DFT results

A neutral Al vacancy defect (site 3 of 4) in Ga₂Al₄N₅P in P3m1 (36-atom cell, from the pure elements) was studied in r2SCAN, where its ΔEf equals 7.19 eV. Within optB88-vdW, a Ti atom occupying a Ta lattice site (site 1 of 2) in 6R-tantalum(IV) selenide (1 in 8) (remark: doubtful: it includes the strain energy of another functional's geometry) is found to have a ΔE_sub of -1.14 eV.